Simulation summary

HSE06 run on C on N's site with added H near the interface of Al2O3 on GaN(0001), 6.1 Å into the GaN from its (000-1) nitrogen-face interface with Al2O3 (interface 2) (remark: one site in one model; not checked against measurements) finished: binding energy (positive if bound) relative to interstitial H 5.1 Å into the GaN (Fermi level at the VBM of GaN) = 0.18 eV, binding energy (positive if bound) relative to interstitial H 5.1 Å into the GaN (Fermi level at mid-gap of GaN) = 1.10 eV, binding energy (positive if bound) relative to interstitial H 5.1 Å into the GaN (Fermi level at the CBM of GaN) = 0.42 eV
rev-vdW-DF2 run on bare tetragonal SrTiO3(001), TiO2-ended, ordered monolayer of the sulfonic acid C8H18O3S (R-SO3H → RSO3* + H*, R = octyl, H* on a surface anion), 4.95 molecules per nm², 3 per cell (remark: this kind of calculation missed its lab check) finished: monolayer thickness (from the uncoated surface's top atom to the molecules', not counting H) = 12.1 Å